DFT results

GaAl2PAs2 in Imm2
functional: r²SCAN
a-axis lattice constant: 3.962 angstrom
cell length b: 11.88 angstrom
unit cell dimension c: 5.604 angstrom
density: 3.832 g/cc
average nearest-neighbor distance ⟨dNN⟩: 2.398 angstrom

2H-YCuO2 in P63/mmc, +0.5% biaxial strain in the (0001) plane
functional: HSE
computed Eg (direct): 4.042 eV

CsRbTe in P4/nmm
functional: PBEsol+D3
formation energy: -1.1 eV per atom

Zn2HgSeTe2 in P2
functional: GGA-PBEsol
electronic density of states near the Fermi level (within about 0.4 eV): 0.051 states/eV per atom
highest Γ-point phonon frequency of the simulation cell: 204.2 cm^-1

CuLa2Si in Amm2
functional: GGA-PBEsol
electronic density of states near the Fermi level (within about 0.2 eV): 0.989 states/eV per atom
Fermi-surface average of vF: 2.399 10⁵ m/s
G_Hill: 18.60 GPa
E_VRH: 50.00 GPa
Drude ħω_p (rms average over x, y and z): 2.940 eV
orientation-averaged ρλ product: 16.90 10⁻¹⁶ Ω m²

AlIn3O6 in R3
functional: GGA-PBEsol
static dielectric constant: 13

GaRu2Ti3 in P4/mmm
functional: r²SCAN
lowest Γ-point phonon frequency excluding acoustic modes (imaginary reported as negative): 118.3 cm^-1

Al2In3NAs4 in R3m
functional: PET-MAD-S 1.6 (machine-learned potential)
incompressibility: 69 GPa

HfGa2MgO6 in R3
functional: HSE06+BSE
refractive index at 589 nm including excitonic effects: 2.043

Ba4MnZn3Ge4 in I-42m
functional: HSEsol
V/N: 26 Å³/atom

V3NbC4 in Pm-3m
functional: r2SCAN-L
formation energy: -0.5 eV per atom

Y2Ba2O5 in C2/m
functional: BEEF-vdW
electron effective mass: 0.73 mₑ